First-principles data

Within r²SCAN+U, a random substitutional alloy of GdTi0.875Sc0.125O3 in Pnma is found to have a volume per atom of 11.9 Å³/atom. Within r2SCAN meta-GGA, a random substitutional alloy of BeTe0.246Se0.754 in F-43m is found to have a volume per atom of 18.5 Å³/atom.